La2ReO5 [I4/m], at a temperature of 300 K by DFT (r2SCAN) -> lattice thermal conductivity along the a axis within a single 100 nm grain 3.4 W m⁻¹ K⁻¹, lattice thermal conductivity along the b axis within a single 100 nm grain 3.4 W m⁻¹ K⁻¹, grain-interior phonon thermal conductivity parallel to c at 100 nm grain size 3.8 W m⁻¹ K⁻¹
CrVS4 [P-6m2], at a temperature of 300 K by r²SCAN+rVV10 -> lattice thermal conductivity along the a axis within a single 100 nm grain 34 W m⁻¹ K⁻¹, lattice thermal conductivity along the b axis within a single 100 nm grain 34 W m⁻¹ K⁻¹, grain-interior phonon thermal conductivity parallel to c at 100 nm grain size 1.2 W m⁻¹ K⁻¹
GeAsS [Pnna], at 600 K by r²SCAN+rVV10 -> lattice thermal conductivity along the a axis within a single 100 nm grain 2.3 W m⁻¹ K⁻¹, lattice thermal conductivity along the b axis within a single 100 nm grain 2.4 W m⁻¹ K⁻¹, grain-interior phonon thermal conductivity parallel to c at 100 nm grain size 0.34 W m⁻¹ K⁻¹
tungsten(IV) telluride [P-6m2], at a temperature of 600 K by r²SCAN+rVV10 -> lattice thermal conductivity along the a axis within a single 100 nm grain 7.8 W m⁻¹ K⁻¹, lattice thermal conductivity along the b axis within a single 100 nm grain 7.8 W m⁻¹ K⁻¹, grain-interior phonon thermal conductivity parallel to c at 100 nm grain size 0.24 W m⁻¹ K⁻¹
YbOBr [P4/nmm], at 300 K by r²SCAN+rVV10 -> lattice thermal conductivity along the a axis within a single 100 nm grain 6.9 W m⁻¹ K⁻¹, lattice thermal conductivity along the b axis within a single 100 nm grain 6.9 W m⁻¹ K⁻¹, grain-interior phonon thermal conductivity parallel to c at 100 nm grain size 0.43 W m⁻¹ K⁻¹
CaPt(BO3)2 [R-3], at a temperature of 300 K by DFT (r2SCAN) -> lattice thermal conductivity along the a axis within a single 100 nm grain 11 W m⁻¹ K⁻¹, lattice thermal conductivity along the b axis within a single 100 nm grain 11 W m⁻¹ K⁻¹, grain-interior phonon thermal conductivity parallel to c at 100 nm grain size 4.0 W m⁻¹ K⁻¹
copper sesquioxide [R-3c], at a temperature of 300 K by DFT (r2SCAN) -> lattice thermal conductivity along the a axis within a single 100 nm grain 14 W m⁻¹ K⁻¹, lattice thermal conductivity along the b axis within a single 100 nm grain 14 W m⁻¹ K⁻¹, grain-interior phonon thermal conductivity parallel to c at 100 nm grain size 16 W m⁻¹ K⁻¹
Ba2SrY2Cu2PtO10 [C2/m], at 300 K by DFT (r2SCAN) -> lattice thermal conductivity along the a axis within a single 100 nm grain 2.8 W m⁻¹ K⁻¹, lattice thermal conductivity along the b axis within a single 100 nm grain 3.3 W m⁻¹ K⁻¹, grain-interior phonon thermal conductivity parallel to c at 100 nm grain size 2.6 W m⁻¹ K⁻¹